Crystal, Case, Method, Shortest bond length between an F atom of the adsorbate and an W atom of the surface [Å]
XeF2 over W(110) half covered by a (2×1) O adlayer in threefold hollows, "coverage 0.88 per nm², reacted: split into Xe (unbound) and 2 × F (on W), 2 Xe-F bonds opened", vdW-DF2, 2.17